Within r2SCAN, CaErO(BO3) [Pnma, no. 62] is found to have an E_f of -3.42 eV atom⁻¹.
TiNiSi-type HoPdAl was studied in r2SCAN, where its E_f equals -0.94 eV atom⁻¹.